r2SCAN+rVV10 gives one Ne atom in vitreous SnO2 (at one cell's bottleneck, in a ring of 6 Sn and 6 O atoms, centred 1.53 Å from the nearest atom of the undisturbed glass, closest contact Ne to O 2.14 Å) (remark: a learned potential made the glass; bonds of the glass change) a length of the hop over the barrier of 4.1 Å, a largest net move of an atom of the glass in the hop over the barrier of 0.4 Å, a barrier of that single hop from its shallower side (at coarser settings) of 1.22 eV and a barrier of that single hop from its deeper side (at coarser settings) of 1.88 eV.